* lithium silver antimonide (Li$_2$AgSb) (F$\bar{4}$3m, No. 216), element: Sb: PBEsol, harmonic softest optical mode frequency at q = 0 in GGA-PBEsol (negative if unstable) 114 cm^-1, highest Γ-point phonon frequency without LO-TO splitting (PBEsol) 312 cm^-1, PBEsol-calculated frequency of the lowest-lying cell-doubling phonon (negative for an unstable mode) -15 cm^-1, PBEsol minimum phonon frequency ω$_{min}$ (negative if imaginary, otherwise set to 0) -15 cm^-1, maximum phonon frequency (PBEsol) 364 cm^-1
* RbNbO3 (R3m): G0W0 with the Bethe-Salpeter equation (from r2SCAN) lowest direct exciton energy (G0W0+BSE) 4.44 eV, theoretical E$_b$ of the optical-gap exciton 0.75 eV
* NaPF6 (R-3): r2SCAN+rVV10 E$_{form}$ -2.96 eV per atom
* Na2TeI2Cl4 (Pnnm): an independent-particle absorption spectrum (r2SCAN+rVV10, shifted to HSE06's gap) birefringence (λ = 589 nm) 3.587, refractive index at 589 nm 4.54, theoretical absorption onset relative to the band gap 0.00 eV